First-principles data

| Crystal | Case | Functional | Remark | Average net atomic charge (Bader) per Si atom bonded to it before the recoil is applied [e] |
|---|---|---|---|---|
| initially bare Si(100), with buckled dimers (p(2×2)), then modified (added F: 10.2 per nm²) | recoil ejection of F from the surface, kick along the outward normal to the F atom, which has 1 F-Si bond to the surface and is outermost, 1.18 nm² cell at 0 K | r2SCAN meta-GGA | Bader's method divides the host's own bonds unreliably | 0.93 |